Computed values

| compound | functional | remark | formation energy (against Ir(s), CH4(g), H2O(g) and H2(g)) [eV] |
|---|---|---|---|
| Ir(CH₂CHCH₂)(CO) adsorbate on Ir(100) | optB88-vdW//rev-vdW-DF2 | the same calculation in rev-vdW-DF2 missed its lab check | 2.61 |